Simulation summary

Formula & Space group & Theory & Formation energy [eV per atom] & experimental value \\
\hline
Ta$_3$C & R-3m, rhombohedral & DFT-r2SCAN & -0.43 & - \\
Zr$_4$BN$_2$ & Cmcm, orthorhombic & r2SCAN+rVV10 & -1.39 & - \\
CaAl$_2$Sb$_2$O$_7$ & R32, rhombohedral & HSEsol & -2.42 & - \\
Mn$_3$Nb$_6$O$_{11}$ & P-3m1, trigonal & r2SCAN+U & -2.46 & - \\
YPd$_5$Se & P4/mmm, tetragonal & DFT-r2SCAN & -0.62 & - \\
matlockite-type bismuth oxychloride & - & r2SCAN+rVV10 & -1.50 & formation enthalpy = -365.3 kJ/mol (E0_1 type, 298 K) \\
Sr$_2$InGe & P2$_1$/m, monoclinic & DFT-r2SCAN & -0.64 & - \\
AlTi$_{15}$O$_{32}$ & P-4m2, tetragonal & r2SCANh & -3.29 & - \\
palladium ditelluride (PdTe$_2$) & P-3m1, trigonal & vdW-DF-cx & -0.34 & formation enthalpy = -75.75 kJ/mol (298.15 K, solution calorimetry) \\
Tl2GeSe3 & P-1 & DFT-r2SCAN & -0.45 & - \\
NaLaSe2 & R-3m & r2SCAN+rVV10 & -2.02 & - \\
AsSeS & C2/m, monoclinic & DFT-r2SCAN & -0.01 & - \\
TmPd2Si & Pnma, #62 & DFT-r2SCAN & -1.03 & - \\
In31RhTe16S32 & P1 & r2SCAN+rVV10 & -0.59 & - \\
Sc$_2$GaS & P6$_3$/mmc, hexagonal & r2SCAN+rVV10 & -1.35 & - \\
Cu$_3$NiO$_6$ & Cmmm, orthorhombic & DFT-r2SCAN & -0.64 & - \\
CsAuTe$_2$Se & C2/c, monoclinic & r2SCAN+rVV10 & -0.51 & - \\
Cd$_5$Se$_4$S & P3m1, trigonal & DFT-r2SCAN & -0.77 & - \\
Ba$_3$Sn$_5$ & Cmcm, orthorhombic & DFT-PBEsol & -0.68 & - \\
MgPa$_2$O$_6$ & Immm, orthorhombic & DFT-r2SCAN & -3.66 & - \\
Mn$_5$Fe & P4/mmm, tetragonal & DFT-r2SCAN & 0.04 & - \\
tetragonal CsPb$_2$Cl$_5$ & - & r2SCAN+rVV10 & -1.71 & - \\
CuHg$_2$InSe$_4$ & Cm, monoclinic & r2SCAN+rVV10 & -0.36 & - \\
AgTiO(PO4) & Pna21 & DFT-r2SCAN & -2.37 & - \\
lanthanum tetraphosphate (La$_2$P$_4$O$_{13}$) & C222$_1$, orthorhombic & DFT-r2SCAN & -2.89 & - \\
LuNi$_2$Ge$_2$ & I4/mmm, tetragonal & r2SCAN+rVV10 & -0.67 & - \\
BaSn$_2$O$_2$(OH)$_2$ & P2$_1$/m, monoclinic & r2SCAN+rVV10 & -1.76 & - \\
Cu$_3$AsTe$_4$ & Pmn2$_1$, orthorhombic & DFT-r2SCAN & -0.05 & - \\
Sc$_3$Se$_2$S & Immm, orthorhombic & DFT-r2SCAN & -1.91 & - \\
Rb$_2$LiScCl$_6$ & Fm-3m, cubic & r2SCAN+rVV10 & -2.43 & - \\
CaIrZn2 & Pnma & DFT-r2SCAN & -0.42 & - \\
Ba$_8$Sr$_8$Ca$_8$Mo$_8$O$_{47}$S & Imm2, orthorhombic & DFT-r2SCAN & -2.88 & - \\